a-InGaZnO$_{4}$, In atom (bonded to 6 O; 3.71 Å from the defect) at interstitial H (charge +1; as a hydroxyl; nearest metals Ga at 2.6 Å, In at 2.6 Å, Zn at 2.6 Å, Zn at 2.9 Å and Ga at 3.2 Å)
functional: LAK on r2SCAN geometries
remark: such values missed their lab check, which had only other elements; a learned potential made the glass; includes a lasting rearrangement of the glass
QCC C_Q for In-115: 218 MHz